* Ta on Ga2AsSb(001): DFT (r2SCAN) interface energy per unit area 0.28 J m⁻²
* Si(001) with a Co2Si overlayer, with Bi segregated at the interface: DFT (r2SCAN) interface energy per unit area 0.90 J m⁻²